Computed values

CsNaO in P4/nmm by r2SCAN+rVV10 shifted to the HSE06 gap → long-wavelength refractive index 1.89, clamped-ion dielectric permittivity ε(∞) 3.57, real refractive index (589 nm) 1.96, optical birefringence (λ → ∞) 0.013, optical anisotropy Δn (589 nm) 0.013, ν_d 17
VSiF6 in R-3 by r2SCAN+U shifted to the HSE06 gap → long-wavelength refractive index 1.43, clamped-ion dielectric permittivity ε(∞) 2.05, real refractive index (589 nm) 1.44, optical birefringence (λ → ∞) 0.001, optical anisotropy Δn (589 nm) 0.001, ν_d 110
KSSeSm in R3m by r2SCAN+rVV10 shifted to the HSE06 gap → long-wavelength refractive index 2.23, clamped-ion dielectric permittivity ε(∞) 4.99, real refractive index (589 nm) 2.37, optical birefringence (λ → ∞) 0.125, optical anisotropy Δn (589 nm) 0.169, ν_d 12
Li2MoN4Si in I-4 by r2SCAN shifted to the HSE06 gap → long-wavelength refractive index 2.37, clamped-ion dielectric permittivity ε(∞) 5.63, real refractive index (589 nm) 2.49, optical birefringence (λ → ∞) 0.078, optical anisotropy Δn (589 nm) 0.085, ν_d 16
HgMg2S4Zn in I-42m by r2SCAN shifted to the HSE06 gap → long-wavelength refractive index 2.23, clamped-ion dielectric permittivity ε(∞) 4.98, real refractive index (589 nm) 2.36, optical birefringence (λ → ∞) 0.042, optical anisotropy Δn (589 nm) 0.060, ν_d 11
Ba2Se4SnSr in P2/m by r2SCAN+rVV10 shifted to the HSE06 gap → long-wavelength refractive index 2.55, clamped-ion dielectric permittivity ε(∞) 6.51, real refractive index (589 nm) 2.81, optical birefringence (λ → ∞) 0.039, optical anisotropy Δn (589 nm) 0.060, direct absorption edge (α = 1 μm⁻¹) 2.56 eV
PbPuRb2Se4 in P2/m by r2SCAN+rVV10 shifted to the HSE06 gap → long-wavelength refractive index 2.69, clamped-ion dielectric permittivity ε(∞) 7.22, real refractive index (589 nm) 2.52, optical birefringence (λ → ∞) 0.505, optical anisotropy Δn (589 nm) 0.163, direct absorption edge (α = 1 μm⁻¹) 1.08 eV
CrFeO6Te in P4_2nm by r2SCAN+U shifted to the HSE06 gap → long-wavelength refractive index 2.15, clamped-ion dielectric permittivity ε(∞) 4.60, real refractive index (589 nm) 2.23, optical birefringence (λ → ∞) 0.141, optical anisotropy Δn (589 nm) 0.149, ν_d 17
Er2MgS4 in Fd-3m by r2SCAN shifted to the HSE06 gap (remark: 4f levels left out) → long-wavelength refractive index 2.24, clamped-ion dielectric permittivity ε(∞) 5.04, real refractive index (589 nm) 2.35, ν_d 15, direct absorption edge (α = 1 μm⁻¹) 3.57 eV, calculated onset energy in excess of the band gap E_g 0.77 eV
FeGeO6Sb in P-31c by r2SCAN+U shifted to the HSE06 gap → long-wavelength refractive index 2.06, clamped-ion dielectric permittivity ε(∞) 4.24, real refractive index (589 nm) 2.13, optical birefringence (λ → ∞) 0.034, optical anisotropy Δn (589 nm) 0.020, ν_d 19
Br4MgPu in P2/m by r2SCAN+rVV10 shifted to the HSE06 gap → long-wavelength refractive index 2.31, clamped-ion dielectric permittivity ε(∞) 5.36, real refractive index (589 nm) 1.57, optical birefringence (λ → ∞) 0.910, optical anisotropy Δn (589 nm) 1.066, direct absorption edge (α = 1 μm⁻¹) 0.92 eV
AgCuF6 in R-3 by r2SCAN shifted to the HSE06 gap → long-wavelength refractive index 2.25, clamped-ion dielectric permittivity ε(∞) 5.05, real refractive index (589 nm) 2.53, optical birefringence (λ → ∞) 0.086, optical anisotropy Δn (589 nm) 0.118, direct absorption edge (α = 1 μm⁻¹) 3.11 eV